{"compound": "isolated slab with 12 metal-atom layers built from bulk ferroelectric Pca21 HfO2 in the (001) orientation", "system": "polarized along c, with F⁻ adsorbates on the positive surface and fluorine substituted for oxygen on the negative, each at a coverage of 1 per 26 Å²", "method": "one-shot HSE06 on r2SCAN+rVV10 orbitals and geometries", "remark": "this method missed its lab check; the k-mesh can miss a band edge", "ionisation energy (from the bulk band edge, polarization's positive face) [eV]": 7.76, "ionisation energy (from the bulk band edge, polarization's negative face) [eV]": 8.14}
{"compound": "gas-phase dissociative ionization e⁻ + TiCp2Me → TiCpMe + Cp⁺ + 2 e⁻", "method": "r2SCAN-D4//ωB97X-D3(BJ)", "remark": "not checked against measurements", "thermochemical threshold energy at 0 K [eV]": 12.13}